Simulation summary

## DB_Si (back-bonded to 1 Ge + 1 O + 1 Si) in the near-interface region of SiO₂/Si₀.₅Ge₀.₅(001) with Si₀.₅Ge₀.₅ strained in plane to Si, 0.7 Å into the Si0.5Ge0.5 from interface 2, total charge -1, reaction: Si-H → bare Si + H in a nearby bond
r²SCAN results
remark: one path at one site in one model; more than one step, with one saddle converged; the same calculation in HSE06 missed its lab check
energy of the transition state relative to the neutral passivated site alone and an electron at the conduction edge of Si0.5Ge0.5: 3.00 eV